Computed values

Crystal	Symmetry	Functional	Result
Ca₅Al₂Si₂N₈	Pbcn	r²SCAN + spin-orbit coupling	valence spin splitting 0.00 meV; valence spin splitting coefficient α 0.00 eV Å; conduction spin splitting 0.00 meV; conduction spin splitting coefficient α 0.00 eV Å
Na2Zn2Si2O7	Ama2	r²SCAN + spin-orbit coupling	valence spin splitting 0.00 meV; conduction spin splitting 0.00 meV
NaAcSe2	I41/amd	r²SCAN + spin-orbit coupling	valence spin splitting 0.00 meV; valence spin splitting coefficient α 0.00 eV Å; conduction spin splitting 0.00 meV; conduction spin splitting coefficient α 0.00 eV Å
C₁₅H₁₀N₂O	P-1	r²SCAN + spin-orbit coupling	valence spin splitting 0.00 meV; valence spin splitting coefficient α 0.00 eV Å; conduction spin splitting 0.00 meV; conduction spin splitting coefficient α 0.00 eV Å
C13H13F3N2O2	P-1	r²SCAN + spin-orbit coupling	valence spin splitting 0.00 meV; valence spin splitting coefficient α 0.00 eV Å; conduction spin splitting 0.00 meV; conduction spin splitting coefficient α 0.00 eV Å
CaZnH₄	Cmcm	r²SCAN + spin-orbit coupling	valence spin splitting 0.00 meV; valence spin splitting coefficient α 0.00 eV Å; conduction spin splitting 0.00 meV; conduction spin splitting coefficient α 0.00 eV Å
BiAlSe	P2₁/m	r²SCAN + spin-orbit coupling	valence spin splitting 0.00 meV; valence spin splitting coefficient α 0.00 eV Å; conduction spin splitting 0.00 meV; conduction spin splitting coefficient α 0.00 eV Å
Ba₂ScV₃O₁₁	P2₁/c	r²SCAN + spin-orbit coupling	valence spin splitting 0.00 meV; valence spin splitting coefficient α 0.00 eV Å; conduction spin splitting 0.00 meV; conduction spin splitting coefficient α 0.00 eV Å
RbNa₂SbCl₆	R3	r²SCAN + spin-orbit coupling	valence spin splitting 11 meV; conduction spin splitting 22 meV; conduction spin splitting coefficient α 0.20 eV Å
TlScI₄	C2/m	r²SCAN + spin-orbit coupling	valence spin splitting 0.00 meV; valence spin splitting coefficient α 0.00 eV Å; conduction spin splitting 0.00 meV; conduction spin splitting coefficient α 0.00 eV Å
creedite (Ca₃Al₂(SO₄)(OH)₂F₈·2H₂O)	-	r²SCAN + spin-orbit coupling	valence spin splitting 0.00 meV; valence spin splitting coefficient α 0.00 eV Å; conduction spin splitting 0.00 meV; conduction spin splitting coefficient α 0.00 eV Å
MgAl₂TiO₆	R3	r²SCAN + spin-orbit coupling	valence spin splitting 24 meV; conduction spin splitting 7 meV
C26H28CdN4O8	P-1	r²SCAN + spin-orbit coupling	valence spin splitting 0.00 meV; valence spin splitting coefficient α 0.00 eV Å; conduction spin splitting 0.00 meV; conduction spin splitting coefficient α 0.00 eV Å
CsMgInF6	Imma	r²SCAN + spin-orbit coupling	valence spin splitting 0.00 meV; valence spin splitting coefficient α 0.00 eV Å; conduction spin splitting 0.00 meV; conduction spin splitting coefficient α 0.00 eV Å
YP₅ (yttrium pentaphosphide)	P2₁/m	r²SCAN + spin-orbit coupling	valence spin splitting 0.00 meV; valence spin splitting coefficient α 0.00 eV Å; conduction spin splitting 0.00 meV; conduction spin splitting coefficient α 0.00 eV Å
KBS4O12Cl4	Cc	r²SCAN + spin-orbit coupling	valence spin splitting 2 meV; conduction spin splitting 0.00 meV
FrRbAt₂O₆	Pm	r²SCAN + spin-orbit coupling	valence spin splitting 250 meV; valence spin splitting coefficient α 1.4 eV Å; conduction spin splitting 540 meV; conduction spin splitting coefficient α 2.7 eV Å
cervantite (antimony tetroxide)	-	r²SCAN + spin-orbit coupling	valence spin splitting 0.00 meV; conduction spin splitting 0.00 meV
P2N7H12Br	P-1	r²SCAN + spin-orbit coupling	valence spin splitting 0.00 meV; valence spin splitting coefficient α 0.00 eV Å; conduction spin splitting 0.00 meV; conduction spin splitting coefficient α 0.00 eV Å
C26H32CaN2O14P2	P-1	r²SCAN + spin-orbit coupling	valence spin splitting 0.00 meV; valence spin splitting coefficient α 0.00 eV Å; conduction spin splitting 0.00 meV; conduction spin splitting coefficient α 0.00 eV Å
LaPO4	P21/c	r²SCAN + spin-orbit coupling	valence spin splitting 0.00 meV; valence spin splitting coefficient α 0.00 eV Å; conduction spin splitting 0.00 meV; conduction spin splitting coefficient α 0.00 eV Å
Sr₃Ga₂N₄	Pnna	r²SCAN + spin-orbit coupling	valence spin splitting 0.00 meV; valence spin splitting coefficient α 0.00 eV Å; conduction spin splitting 0.00 meV; conduction spin splitting coefficient α 0.00 eV Å
CsBrO4	I41/amd	r²SCAN + spin-orbit coupling	valence spin splitting 0.00 meV; valence spin splitting coefficient α 0.00 eV Å; conduction spin splitting 0.00 meV; conduction spin splitting coefficient α 0.00 eV Å
Rb3TcN3	P21/c	r²SCAN + spin-orbit coupling	valence spin splitting 0.00 meV; valence spin splitting coefficient α 0.00 eV Å; conduction spin splitting 0.00 meV; conduction spin splitting coefficient α 0.00 eV Å